Simulation summary

Task: estimate the G₀W₀@r2SCAN result for layered perovskite Sr<sub>2</sub>TiO<sub>4</sub>.
Answer: theoretical excess of the least direct gap over the band gap by G0W0, before the exciton 0.29 eV

Task: estimate the G₀W₀@r2SCAN result for CaTi<sub>2</sub>SnO<sub>6</sub> [Amm2, No. 38].
Answer: theoretical excess of the least direct gap over the band gap by G0W0, before the exciton 0.00 eV

Q: What does G₀W₀@r2SCAN give for SnGeO<sub>3</sub> [R-3, No. 148]?
A: The theoretical excess of the least direct gap over the band gap by G0W0, before the exciton is 1.05 eV.

Task: estimate the G₀W₀@r2SCAN result for Zn2TaN3 [Cmc21].
Answer: theoretical excess of the least direct gap over the band gap by G0W0, before the exciton 0.08 eV

Q: What does G₀W₀@r2SCAN give for carlfriesite (CaTe<sub>3</sub>O<sub>8</sub>)?
A: The theoretical excess of the least direct gap over the band gap by G0W0, before the exciton is 0.08 eV.

Task: estimate the G₀W₀@r2SCAN result for Cs<sub>2</sub>TeO<sub>3</sub> [P321, No. 150].
Answer: theoretical excess of the least direct gap over the band gap by G0W0, before the exciton 0.21 eV

Task: estimate the G₀W₀@r2SCAN result for AlS [R3m].
Answer: theoretical excess of the least direct gap over the band gap by G0W0, before the exciton 1.06 eV

Q: What does G₀W₀@r2SCAN give for In<sub>2</sub>TiO<sub>5</sub> [Pnma, No. 62]?
A: The theoretical excess of the least direct gap over the band gap by G0W0, before the exciton is 0.03 eV.

Task: estimate the G₀W₀@r2SCAN result for Rb2PaF7 [C2/c].
Answer: theoretical excess of the least direct gap over the band gap by G0W0, before the exciton 0.03 eV

Q: What does G₀W₀@r2SCAN give for Hg<sub>2</sub>ZnTe<sub>3</sub> [Cc, No. 9]?
A: The theoretical excess of the least direct gap over the band gap by G0W0, before the exciton is 0.00 eV.

Q: What does G₀W₀@r2SCAN give for KMgSb [P4/nmm, No. 129]?
A: The theoretical excess of the least direct gap over the band gap by G0W0, before the exciton is 0.00 eV.

Q: What does G₀W₀@r2SCAN give for Ca<sub>3</sub>CdTe<sub>4</sub> [P-43m, No. 215]?
A: The theoretical excess of the least direct gap over the band gap by G0W0, before the exciton is 0.00 eV.

Task: estimate the G₀W₀@r2SCAN result for Ba2HoTaO6 [I4/m] (remark: 4f levels left out).
Answer: theoretical excess of the least direct gap over the band gap by G0W0, before the exciton 0.03 eV

Q: What does G₀W₀@r2SCAN give for B<sub>2</sub>S<sub>3</sub> [P2<sub>1</sub>/c, No. 14]?
A: The theoretical excess of the least direct gap over the band gap by G0W0, before the exciton is 0.46 eV.

Q: What does G₀W₀@r2SCAN give for RbBrO3 [R3m]?
A: The theoretical excess of the least direct gap over the band gap by G0W0, before the exciton is 0.00 eV.

Q: What does G₀W₀@r2SCAN give for Tl<sub>2</sub>SnO<sub>3</sub> [Pnma, No. 62]?
A: The theoretical excess of the least direct gap over the band gap by G0W0, before the exciton is 0.00 eV.